DFT results

Calculations on Cu$_{4}$Ni$_{2}$InSn [Imma] with r2SCAN meta-GGA (remark: doubtful: the cell and its end members may not have kept one structure) yield a mixing enthalpy with respect to P4/nmm Cu$_{2}$NiSn and P4/nmm Cu$_{2}$NiIn of -1.522 meV per atom.